AuLiS (#70) was studied in r2SCAN+D4, averaged at 300 K, where its direction-averaged hole mass equals 0.75 m0.

antifluorite K2O (Fm-3m) was studied in r2SCAN, averaged at 300 K, where its direction-averaged hole mass equals 5.517 m0.

Within r2SCAN, averaged at 300 K, tetragonal BaO₂ (#139) is found to have a direction-averaged hole mass of 2.94 m0.

AlCuP₄Sn₂ (#121) was studied in a calculation of effective masses (r2SCAN on HSE06's structure, without spin-orbit coupling), where its direction-averaged hole mass equals 0.52 m0, its conduction-band density of states effective mass equals 0.30 m0, its smallest principal value of the conduction-band effective mass tensor equals 0.18 m0, its maximum directional electron effective mass equals 0.20 m0, its splitting between the lowest and next conduction bands at the conduction band minimum equals 1.60 eV and its m*_DOS,h equals 1.49 m0.